Simulation summary

At the RPBE ΔSCF on r2SCAN+rVV10 geometries level, a surface Ti atom (bonded to 5 N, and to N of the adsorbate; level with the adsorbate-free surface's top heavy atom; one of 3 alike) beside adsorbed atomic N on clean TiN(100) surface (coverage = 0.86/nm2) (remark: its lab check passed, but had no case like this; a bond of the surface opens) shows a Ti 2p3/2 relative binding energy (substrate line set to zero) of 0.14 eV.
At the PBEsol ΔSCF on r2SCAN+rVV10 geometries level, a surface Ti atom (bonded to 8 Si, and to S of the adsorbate; level with the adsorbate-free surface's top heavy atom) beside intact adsorbed thiophene on pristine (001) facet of C54-type TiSi₂ (coverage = 0.64/nm2) (remark: its lab check passed, but had no case like this; the thin slab distorts; the surface is metastable, as it has a lower form) shows a Ti 2p3/2 relative binding energy (substrate line set to zero) of 0.47 eV.